1. SiO2(101) (α-cristobalite, 4.9 single silanols/nm²), band of the C-N stretch of N bonded to C and Mo (mixed with the rock of CH3 bonded to C; skeletal bend at C bonded to three C and N; the lower in wavenumber of 2 such; one mode per cell) at the reacting site after the step O-H* + Mo(NtBu)2(NMe2)2 → O-Mo(NtBu)2(NMe2)* + HNMe2, 1.6 nm² per periodic cell: rev-vdW-DF2 (remark: such values missed their lab check in r2SCAN+rVV10; the product may have lower forms) harmonic wavenumber 1176 cm-1